{"compound": "Fm-3m SrF2(111) on R3m Sb2TeSe2(0001), fit 2", "method": "r2SCAN+rVV10", "work of separation W_sep [J m-2]": 0.229, "shortest interatomic distance across the interface [angstrom]": 3.06}
{"compound": "Cd2GeAs4 (101) [Pnma] on a ZnS (100) [F-43m] substrate", "method": "r2SCAN+rVV10", "work of separation W_sep [J m-2]": 0.580, "shortest interatomic distance across the interface [angstrom]": 2.43, "interfacial dipole energy [eV]": -0.314}